## Co1 Pd1 Si1 (P4/nmm, No. 129)
PET-OMat-S (machine-learned potential) results
bulk modulus B: 178 GPa

## Ir2 Ru3 Sc6 (Immm, No. 71)
r2SCAN meta-GGA results
bulk modulus B: 134 GPa

## Ge2 Pt1 Ti1 (Pmc21, No. 26)
PET-OMat-S (machine-learned potential) results
bulk modulus B: 123 GPa

## Cu1 Ga2 La1 Zn1 (I-4m2, No. 119)
DFT (PBEsol) results
bulk modulus B: 90 GPa

## As3 Cd2 K1 Mg2 (R-3m, No. 166)
DFT (PBEsol) results
bulk modulus B: 38 GPa

## Nb3 V1 (Fm-3m, No. 225)
PET-MAD-S 1.6 (machine-learned potential) results
bulk modulus B: 127 GPa

## Ca5 Li3 Pt3 Sr1 (Cm, No. 8)
PET-OMat-S (machine-learned potential) results
bulk modulus B: 24 GPa

## Ag1 Cr2 Cu1 S6 Sb1 (C2, No. 5)
r2SCAN meta-GGA results
bulk modulus B: 58 GPa

## TiPd2Au4 (C2/m)
PET-OMAD-S (machine-learned potential) results
bulk modulus B: 176 GPa

## Hf1 Pd2 Sr1 (P4/mmm, No. 123)
MACE-MPA-0 (machine-learned potential) results
bulk modulus B: 66 GPa

## V3Se3S (Cm)
MACE-MPA-0 (machine-learned potential) results
remark: doubtful: it relaxed to a cell whose proportions differ from the given one's by over 8%
bulk modulus B: 64 GPa

## ordered Hg0.4Zn0.6Se0.8Te0.2 (Imm2, No. 44)
DFT (PBEsol) results
bulk modulus B: 56 GPa

## CaY2O4 (Fd-3m)
r2SCAN meta-GGA results
bulk modulus B: 121 GPa

## Au3 Ca6 Cu1 Pd2 (Cmmm, No. 65)
SevenNet-0 (machine-learned potential) results
bulk modulus B: 49 GPa

## Ca3Cd4 (Immm)
PET-MAD-S 1.6 (machine-learned potential) results
bulk modulus B: 33 GPa

## Y8C4Bi (C2/m)
DFT (PBEsol) results
bulk modulus B: 72 GPa

## Ga2 Ni3 Sc1 (P63/mmc, No. 194)
MACE-MPA-0 (machine-learned potential) results
bulk modulus B: 129 GPa

## Ni4 O8 Sr1 (R-3m, No. 166)
r2SCAN meta-GGA results
remark: doubtful: the cell is unstable against strain in DFT
bulk modulus B: 102 GPa

## ordered Sn0.2Ge0.8S0.4Te0.6 (R3m, No. 160)
PET-OMAD-S (machine-learned potential) results
bulk modulus B: 40 GPa

## C1 Cr5 Ge3 (P63/mcm, No. 193)
MACE-MPA-0 (machine-learned potential) results
bulk modulus B: 150 GPa

## Al2 S4 Sr1 (I422, No. 97)
DFT-LDA results
bulk modulus B: 49 GPa

## Co4 Ga4 Ir2 Mn4 Ni1 Pd1 (I-42m, No. 121)
MACE-MPA-0 (machine-learned potential) results
bulk modulus B: 180 GPa

## ordered Zr0.5Ti1.5Mn (P4/mmm, No. 123)
r2SCAN meta-GGA results
bulk modulus B: 139 GPa

## ordered Cd0.2Hg0.2Zn0.6Te (Cm, No. 8)
Stillinger-Weber (force field) results
bulk modulus B: 48 GPa

## ordered Sc2Te0.5Se2.5 (C2, No. 5)
SevenNet-l3i5+D3(BJ) (machine-learned potential) results
bulk modulus B: 68 GPa

## Hf6InN (R-3)
PET-OMat-S (machine-learned potential) results
bulk modulus B: 120 GPa

## Au2 Sb1 Sr2 (P4/mbm, No. 127)
DFT (PBEsol) results
bulk modulus B: 53 GPa

## Co5Ga6 (Immm)
DFT (PBEsol) results
bulk modulus B: 178 GPa

## Ge2 Ir1 La1 Si1 (I4mm, No. 107)
SevenNet-0 (machine-learned potential) results
bulk modulus B: 124 GPa

## Ag12 Ga1 Pt3 (Im-3m, No. 229)
PET-MAD-S 1.6 (machine-learned potential) results
bulk modulus B: 103 GPa

## ordered CaTa1.5Nb0.5Ru3 (I4mm, No. 107)
r2SCAN meta-GGA results
bulk modulus B: 145 GPa

## Co1 Mo2 Ti3 (P4/mmm, No. 123)
EAM (force field) results
bulk modulus B: 154 GPa